{"formula": "LiCu2Sn", "sg": "Fm-3m", "case": "(221)-oriented surface", "xc": "r²SCAN", "electron work function [eV]": 3.83}
{"formula": "tungsten sulfoselenide (WSeS)", "sg": "P-6m2", "case": "carriers: holes", "xc": "a model fitted to full electron-phonon transport (PBEsol, on bands fitted to HSE06's)", "maximum p-type power factor (direction-averaged, from a model fitted to full matrix elements) [μW/(cm K²)]": 29}
{"formula": "CuNOF4", "sg": "I4cm", "xc": "r2SCAN+U+rVV10", "calculated minimum direct band gap [eV]": 2.31}
{"formula": "Sr2Ac3N3H4", "sg": "I4/mmm", "xc": "r²SCAN", "density ρ [g/cc]": 6.78, "energy above the convex hull of competing phases [meV per atom]": 53, "energy of cohesion [eV atom⁻¹]": 4.08}
{"formula": "MgZr2N3", "sg": "Immm", "case": "(130)-oriented surface", "xc": "r²SCAN", "electron work function [eV]": 2.12}
{"formula": "RaNbO3", "sg": "Pm-3m", "xc": "r²SCAN", "absolute reflectance anisotropy between polarizations at 633 nm [points]": 0}
{"formula": "Co4Ga2O9", "sg": "P-3c1", "xc": "r²SCAN", "net spin moment [Bohr magnetons per atom]": 0.00}
{"formula": "ordered Hf0.25Zr0.75N", "sg": "Pm-3m", "xc": "r²SCAN", "net spin moment [Bohr magnetons per atom]": 0.00}
{"formula": "ZnRh2Se4", "sg": "Fd-3m", "xc": "r²SCAN", "net spin moment [Bohr magnetons per atom]": 0.00}
{"formula": "selenium(IV) oxide (SeO2)", "sg": "P21", "case": "(10-2)-oriented surface", "xc": "r2SCAN+rVV10", "surface energy [J/m^2]": 0.32}
{"formula": "Ir2WO6", "sg": "P-31m", "xc": "r2SCAN+U", "density ρ [g/cc]": 11.57, "energy above the convex hull of competing phases [meV per atom]": 212, "density of states at the Fermi energy [per eV per atom]": 0.03}
{"formula": "AuAlTe2", "sg": "Ibam", "xc": "r2SCAN+rVV10", "bulk modulus B_0 [GPa]": 24}
{"formula": "NaCaTmS3", "sg": "Imm2", "xc": "r2SCAN+rVV10", "bulk modulus B_0 [GPa]": 63}
{"formula": "RaLa2ZnTe5", "sg": "I4/mcm", "xc": "HSE06", "calculated energy band gap [eV]": 0.89}
{"formula": "TaZn2Al", "sg": "P4/mmm", "case": "spin-orbit: if heavy", "xc": "the Boltzmann equation for a metal (r2SCAN, scaled by Ziman's formula, with PBEsol's spin-orbit correction)", "ρ_ph(77 K) from Ziman's formula (r2SCAN, with any SOC correction) [μΩ-cm]": 0.95}
{"formula": "HfV3O9", "sg": "Cmc21", "xc": "r2SCAN+U", "volume [Å³/atom]": 13.8}
{"formula": "β-digallium triselenide", "sg": "Cc", "xc": "HSE06", "calculated minimum direct band gap [eV]": 2.14, "calculated E_gap with SO coupling [eV]": 2.08, "measured": "band gap 1.98 eV (β, 300 K, electrical), band gap 1.98 eV (β, 300 K, indirect, optical absorption)"}
{"formula": "TaVO5", "sg": "P4/n", "xc": "r2SCAN+U+rVV10", "remark": "without LO-TO splitting", "top zone-centre optical mode [cm⁻¹]": 987}
{"formula": "Ba2WO5", "sg": "Cmc21", "xc": "r²SCAN", "density ρ [g/cc]": 6.25, "energy above the convex hull of competing phases [meV per atom]": 92, "energy of cohesion [eV atom⁻¹]": 6.14}
{"formula": "mazorite (barium orthophosphate)", "case": "temperature: 300", "xc": "Boltzmann equation in PET-MAD, on a structure that the potential relaxed and DFT didn't", "relative weight of the Wigner coherence term in κ_lat at 300 K (BTE with an ML interatomic potential) [%]": 12.87, "fraction of the scattering of heat-carrying phonons arising from four-phonon (4ph) processes at 300 K in a Boltzmann transport calculation with a machine learning interatomic potential (MLIP) [%]": 13.6, "Λ_50 at 300 K (phonon BTE, MLIP) [nm]": 11.8, "300 K lattice thermal conductivity (LTC) along a from the Peierls–Boltzmann equation using a machine-learned potential [W/(m·K)]": 1.64, "bb component of the lattice thermal conductivity tensor at 300 K (BTE with MLIP force constants) [W/(m·K)]": 1.64, "c-axis lattice thermal conductivity at 300 K from the Boltzmann transport equation with a machine-learned potential [W/(m·K)]": 2.15}
{"formula": "Sc6Ag5", "sg": "Immm", "case": "(110)-oriented surface", "xc": "r²SCAN", "surface energy [J/m^2]": 1.24}
{"formula": "Li2Ti3Pt2AuIn3", "sg": "I-4m2", "xc": "HSEsol", "volume [Å³/atom]": 16.6}
{"formula": "Na2GaAlSn4", "sg": "P21", "case": "temperature: 900, bands: hse06, carriers: electrons, doping: 19", "xc": "perturbation theory (r2SCAN)", "high-frequency dielectric constant used as input to AMSET": 19.6}
{"formula": "KZnGa3P4", "sg": "P3m1", "xc": "Boltzmann equation in the hybrid HSE06", "relative coherence contribution to the lattice thermal conductivity at 300 K (BTE, HSE06) [%]": 3.03, "mean relative phonon linewidth at 300 K (BTE, HSE06) [%]": 1.37}